DFT results

Y3PdAg2 (space group P4/mmm) | PET-MAD-S 1.6 (machine-learned potential) (remark: without LO-TO splitting) | highest-frequency Γ mode without LO–TO splitting: 158 cm⁻¹
La2PdZn (space group P21/m, monoclinic) | DFT-PBEsol (remark: without LO-TO splitting) | highest-frequency Γ mode without LO–TO splitting: 155 cm⁻¹
CaZrO3 (space group R-3) | DFT-PBEsol (remark: without LO-TO splitting) | highest-frequency Γ mode without LO–TO splitting: 645 cm⁻¹
ScRh4Ga3 (space group R-3m, rhombohedral) | PET-OMat-S (machine-learned potential) (remark: without LO-TO splitting) | highest-frequency Γ mode without LO–TO splitting: 258 cm⁻¹